Simulation summary

rearranged OH-bearing amorphous InGaZnO₄ slab with 6.9 Cl atoms per nm² in place of OH, reaction OH(surface) + 1/2 Cl2(g) → Cl(surface) + 1/2 O2(g) + 1/2 H2(g), 1.16 nm² supercell by rev-vdW-DF2//r2SCAN+rVV10 (remark: not checked against measurements; a rebuilt layer, which a real surface needn't reach; one patch of a glass that a learned potential made) -> coverage-averaged reaction energy, 0 → this coverage 1.20 eV
HfO₂ (polar orthorhombic, No. 29) doped with Ba and Mo on 6.25% and 6.25% of the cation sites respectively, relaxed lattice parameters and positions (zero stress), one Hf₂₈Ba₂Mo₂O₆₄ SQS, no configurational averaging by r2SCAN+rVV10 -> crystallographic density 9.852 g/cm^3, effective polar phonon frequency 263 cm-1
zinc-blende Si₀.₅Ge₀.₅ [F4̄3m, #216], Mg hopping between interstitial positions, an ordered alloy, path: the lowest for long-range travel, charge +2 by DFT-r2SCAN (remark: not checked against measurements) -> migration barrier at a hydrostatic volumetric strain of -1.5% 0.978 eV, migration barrier at a hydrostatic volumetric strain of +1.5% 0.897 eV, activation energy for migration in the most favorable orientation, (001) biaxial strain of -2% 1.004 eV, activation energy for migration in the most favorable orientation, (001) biaxial strain of +2% 0.865 eV, minimum hopping barrier among orientations at ε = -1% under uniaxial stress σ ∥ [110] 0.931 eV, minimum hopping barrier among orientations at ε = +1% under uniaxial stress σ ∥ [110] 0.900 eV
amorphous ternary oxide containing gallium and zinc in a mole ratio of 1 to 1, O atom (bonded to 2 Ga and 1 Zn; 2.86 Å from the defect) at interstitial H (charge +1; as a hydroxyl; nearest metals Ga at 2.4 Å, Ga at 2.5 Å, Ga at 2.5 Å, Zn at 2.6 Å and Zn at 2.7 Å) by HSE06 on r2SCAN geometries (remark: such values missed their lab check; a learned potential made the glass) -> ¹⁷O QCC (C_Q) 5.74 MHz
methylated amorphous SiO2 (a model of SiOCH), with 2.8 Si-CH3 and 1.4 OH per nm², reaction [C2H3O2]* + HfCl4 → Cl* + [C2H3O2]HfCl3 at a full inhibitor layer of acetic acid (bound by AcOH + OH* → C2H3O2* + H2O; 0.7 per nm²), 1.45 nm² cell by rev-vdW-DF2//r2SCAN+rVV10 (remark: not checked against measurements; one patch of a glass that a learned potential made; the slab may have a lower form) -> apparent barrier (transition state vs. separated reactants) 0.32 eV, ΔE‡ (from the adsorbed state) 1.19 eV, reaction energy to the adsorbed products, relative to the separated reactants -0.29 eV, ΔE_r for non-interacting reactants going to non-interacting products 0.02 eV
bare Cu(111) slab, reaction [C5H4N]* + Hf(OtBu)4 → OtBu* + [C5H4N]Hf(OtBu)3* (Hf(OtBu)4 = tetrakis(tert-butoxo)hafnium) at a full inhibitor layer of pyridine (bound by pyridine → C5H4N* + ½ H2; 4.7 per nm²), 10 Pa gas pressure, 1.48 nm² cell by transition-state theory on r2SCAN+rVV10 (remark: not checked against measurements; a surface atom is drawn up, over an unknown barrier; from a constrained structure, not a true saddle; the final products' energy is unknown; with estimated vibrations) -> common logarithm of the net per-site reaction rate in s⁻¹ at 150 °C, competition from other reactions ignored -49.9, common logarithm of the net per-site reaction rate in s⁻¹ at 250 °C, competition from other reactions ignored -41.2, common logarithm of the net per-site reaction rate in s⁻¹ at 350 °C, competition from other reactions ignored -35.3
bare, unpassivated (1̄11) surface of the monoclinic polymorph of HfO₂, O atom (in C5H7O2; bonded to C, and to Hf of the surface; one of 2 alike) of reacted acetylacetone (enol) (split into C5H7O2 (on Hf) and H (on O)), coverage = 0.76/nm2 by HSE06 ΔSCF on r2SCAN+rVV10 geometries (remark: not checked against measurements; other products may be lower) -> O 1s CLS w.r.t. the C-bound O site of gas-phase H(acac) -0.44 eV
a 5-layer stack of MoS2 in AbA BcB CaC AcA CaC stacking, sites lettered from the bottom, anions in capitals by r2SCAN+rVV10 (remark: not checked against measurements) -> ⟨φ⟩_2 − ⟨φ⟩_1 (layer averages of the electrostatic potential at the atoms, numbered from the lowest layer) -47.3 mV, areal density of electrons transferred upward from layer 1 to layer 2 1.69 ×10¹² cm⁻², ⟨φ⟩_3 − ⟨φ⟩_2 (layer averages of the electrostatic potential at the atoms, numbered from the lowest layer) -56.6 mV, areal density of electrons transferred upward from layer 2 to layer 3 1.78 ×10¹² cm⁻², ⟨φ⟩_4 − ⟨φ⟩_3 (layer averages of the electrostatic potential at the atoms, numbered from the lowest layer) -1.5 mV, areal density of electrons transferred upward from layer 3 to layer 4 -0.02 ×10¹² cm⁻²
thermal ALD of CuAl2 on Al-terminated θ-CuAl2(001) from [CuI]3, then Al(N(CH3)2)3, then H2, doses: 10 Pa for 2 s then 100 Pa for 10 s then 100 Pa for 10 s, with 5 s purges by a mean-field microkinetic model on r2SCAN+rVV10//rev-vdW-DF2 (worse than guessing on published processes) (remark: this model missed its lab check; growth from the precursor alone may be false; saturation is unsure, as dense layers rebuild the surface; no growth of CuAl2; that may be false, as this functional puts deposition too far uphill) -> net growth per cycle (GPC) of Al at 100 °C 0.00 atoms/nm², net growth per cycle (GPC) of Cu at 100 °C 0.029 atoms/nm²
ZnO, N incorporated on the O sublattice next to F incorporated on the O sublattice (N(O)–F(O)), charge +1, spin 1/2, about Cs symmetry, nucleus: O with 4 Zn at 1.97 to 1.99 Å, 3.16 Å from the atom with the most spin, mean of 2 alike by DD-PBE0 on HSE06 geometries -> isotropic part of the ¹⁷O hyperfine tensor -12.1 MHz, A_dip(¹⁷O) (A∥ = A_iso + 2A_dip) -8.46 MHz, ¹⁷O NQCC -0.89 MHz, spin-up minus spin-down electron count in the atom's Voronoi cell 0.048 electrons
2H-MoS₂:V (P63/mmc, 12.5% Mo-site substitution, [V] = 2.3×10²¹ cm⁻³), layered bulk crystal, periodic neutral dopants, pristine r2SCAN+rVV10 cell, no SOC by LAK on r2SCAN+rVV10 geometries (remark: not checked against measurements) -> doping-induced shift of the lowest sublevel of the split valence band edge -0.759 eV, weight of the lowest split VBM level in the spectral function 9 %, dopant-induced energy shift of the second-lowest-lying state split from the valence-band edge 0.267 eV, spectral weight (SW) of the second lowest of the levels split from the top of the valence band 90 %
reactant complex (RC) of the protolysis SiF₄(g) + N₂H₄(g) → SiF₃NHNH₂(g) + HF(g), singlet spin state by PW6B95-D3(BJ)//ωB97X-D3(BJ) (remark: not checked against measurements) -> H(298 K) − ΣH(free reactants, 298 K) -44.4 kJ mol⁻¹
TiSi2 [Fddd], stoichiometric crystal, with a the shortest axis and c the longest by RPBE + transition-state theory with r2SCAN vibrations (remark: the same calculation in r2SCAN missed its lab check on diffusion in compounds; leaves out a mechanism that could be faster; a lower path may exist) -> activation energy for net-transport (not tracer) diffusion of Ti along the a axis at 300 °C 4.72 eV, log10 D_Ti (cm²/s) at 100 °C, ∥ a, net transport, not tracer -63.0, log10 D_Ti (cm²/s) at 300 °C, ∥ a, net transport, not tracer -40.8, log10 D_Ti (cm²/s) at 400 °C, ∥ a, net transport, not tracer -34.7
GaN, P incorporated on the N sublattice (P(N)), charge +1, spin 1/2, about C1 symmetry, nucleus: Ga with 4 N at 1.92 to 1.97 Å, 4.98 Å from the atom with the most spin by DFT-HSE06 (remark: the isotropic part lacks core polarization) -> isotropic hf interaction constant a of ⁶⁹Ga -26.3 MHz, ⁶⁹Ga anisotropic hyperfine parameter b (A∥ = a + 2b) 4.52 MHz
N/Ti-terminated TiN(100) with adsorbed NHN by rev-vdW-DF2 -> q_Bader(ads) -0.79 e, adsorbate-induced work function change, one adsorbate per 1.07 nm² 0.28 eV, highest unscaled harmonic adsorbate frequency ω_max 3123 cm-1
free pair of neutral scandium and zirconium atoms, lowest-energy electronic solution found, head-on encounter, energy as E_CM by scalar-relativistic Hartree-Fock (remark: not checked against measurements) -> r_min at 3000 eV 0.3904 Å
parallel bilayer of SnS2 on GaSe in AbbA AbC stacking, anion positions in capital letters, lowest plane first, strained to remove the lattice mismatch by optB86b-vdW (remark: not checked against measurements) -> potential step (top vacuum minus bottom vacuum) -48.1 mV
Al_Zn + H near the interface of amorphous HfO₂ on amorphous InGaZn₄O₇, 6.8 Å deep in a-InGaZn₄O₇, measured from interface 1 by HISS (remark: one site in one model; not checked against measurements) -> energy released on binding a free H atom, with the Fermi level at the valence-band maximum of amorphous InGaZn₄O₇ 5.27 eV, H binding energy with E_F at midgap of a-InGaZn₄O₇ (free-atom reference, positive = bound) 3.57 eV, H binding energy with E_F at the conduction band edge of a-InGaZn₄O₇ (free-atom reference, positive = bound) 1.87 eV
hydrogen-terminated Si(001)-2×1 surface, in-plane strain +3.0% (positive = tensile), reaction GeH4(g) + H* → GeH3* + H2(g) (exchange with a surface group; the two bonds swap partners) at a surface Si atom, 2.51 nm² supercell by RPBE//r2SCAN+rVV10 (remark: not checked against measurements) -> ΔE_ads before reaction (negative if bound) 0.17 eV, energy change on going from the separated reactants to the separated products -0.07 eV, ΔE_rxn from the separated reactants to the adsorbed products, prior to desorption -0.08 eV, desorption energy of the gaseous product 0.01 eV
the aqueous cleavage of the Si-O bond of SiF3-OSO2OH (a cluster model of SiO2 in sulfuric acid) by water (helped by H3PO4), 3 further explicit waters, etchant at 1 mol/L, associative path by r2SCAN-D4/SMD//B3LYP-D4 (remark: this method missed its lab check; a lower path may exist) -> maximum Gibbs energy rise from the reactants or any on- or off-path minimum to a later transition state at 25 °C 33.8 kJ mol⁻¹, base-10 logarithm of the per-bond Eyring rate in s⁻¹ at 25 °C and an etchant concentration of 1 mol L⁻¹ 6.9
D019 Al3Y(0001) with one adsorbed N atom per cell, in-plane cell area 137 Å² by r2SCAN + Boltzmann transport (remark: this method missed its lab check on pure metals; includes a change of the whole surface's reconstruction) -> 1 - p (0 for a specular surface) 0.694, surface-scattering contribution to the resistivity–thickness product per surface, thick-film limit 41.64 μΩ cm nm, diffuse-scattering cross-section of a single defect 49.9 Å², increase in ρt over the clean surface, normalized to 1 defect per nm² 29.93 μΩ cm nm
AlH(CH₂CHCH₂)* dissociation to Al(CH₂CHCH₂)* + H* on the CoAl(110) surface exposing both Al and Co by harmonic transition-state theory on r2SCAN+rVV10//rev-vdW-DF2 (remark: the same calculation in rev-vdW-DF2 missed its lab check on barriers; the slab's lower magnetic state isn't used) -> decadic logarithm of the forward rate coefficient in s⁻¹ at 200 °C 12.8, decadic logarithm of the forward rate coefficient in s⁻¹ at 300 °C 12.9, decadic logarithm of the forward rate coefficient in s⁻¹ at 400 °C 12.9, base-10 logarithm of the per-site reverse rate constant in s⁻¹ at 300 °C and unit coverages 8.4
the gas-phase dissociative electron attachment e⁻ + GeMe(NH2) → Ge(NH2) + CH3⁻ by CCSD(T)//ωB97X-D3(BJ) (remark: not checked against measurements) -> thermochemical threshold at 0 K 2.69 eV
MoSi₂, (5 4 3̄) face, C11b structure, unreconstructed, vicinal to (110) by r2SCAN+rVV10 on rescaled PBEsol geometries (remark: not checked against measurements) -> surface energy 2.7 J/m^2